First-principles data

## kesterite-type ZnCu2GeTe4
hybrid DFT (HSE06) results
formation energy: -0.3 eV/atom

## Ga2Al2YSr in Imm2, no. 44
DFT (r2SCAN) results
formation energy: -0.5 eV/atom

## SrMg2PAs in I4mm
DFT (PBEsol) results
formation energy: -0.8 eV/atom

## Ge3O4 in P2_1/c, no. 14
hybrid DFT (HSE06) results
remark: doubtful: it includes the strain energy of another functional's geometry
formation energy: -1.4 eV/atom

## ZrTa2C2 in Immm
DFT (r2SCAN) results
formation energy: -0.8 eV/atom

## Rh3P3I4Cl2 in Cm, no. 8
DFT (LDA) results
formation energy: -0.7 eV/atom

## InAsS3 in C2/m, no. 12
r2SCAN+D4 results
remark: doubtful: it includes the strain energy of another functional's geometry
formation energy: -0.4 eV/atom

## TlCu2InCl6 in R-3
hybrid DFT (HSE06) results
formation energy: -1.0 eV/atom

## BaRu2Sn2 in I4/mmm
DFT (r2SCAN) results
formation energy: -0.3 eV/atom

## ZnNa2KH5 in Immm, no. 71
PET-OMat-S (machine-learned potential) results
formation energy: -0.1 eV/atom

## Zn2Hg2S3Te in P3m1, no. 156
hybrid DFT (HSE06) results
formation energy: -0.5 eV/atom

## SrIr2P2 in P3221
DFT (r2SCAN) results
formation energy: -1.0 eV/atom

## ZnCuYLa in F-43m, no. 216
PET-MAD-S 1.6 (machine-learned potential) results
formation energy: -0.3 eV/atom

## GaAg2BiS4 in I-4, no. 82
DFT (r2SCAN) results
formation energy: -0.4 eV/atom

## Li5Ni in P-62m
DFT (PBEsol) results
formation energy: 0.1 eV/atom

## Bi3SbTe6 in Cm, no. 8
PET-OMAD-S+D3(BJ) (machine-learned potential) results
formation energy: -0.2 eV/atom

## AlGa2As3 in Cmc2_1, no. 36
revTPSS results
remark: doubtful: it includes the strain energy of another functional's geometry
formation energy: -0.3 eV/atom

## Mg4GeSe3S2 in Cm
DFT (LDA) results
formation energy: -1.2 eV/atom

## Lu2Pt2Al in Immm
DFT (PBEsol) results
formation energy: -1.1 eV/atom

## AlGa2B3N2P4 in Cm, no. 8
PET-MAD-S 1.6 (machine-learned potential) results
formation energy: -0.4 eV/atom

## TaV2MoP4 in Pmm2
DFT (r2SCAN) results
formation energy: -0.9 eV/atom

## AgSbSn in I4mm
r2SCAN+SOC results
formation energy: 0.2 eV/atom

## CuScHf in P4/nmm, no. 129
MACE-MPA-0 (machine-learned potential) results
formation energy: -0.2 eV/atom

## TaCsOBr4 in C2, no. 5
DFT (PBEsol) results
formation energy: -1.7 eV/atom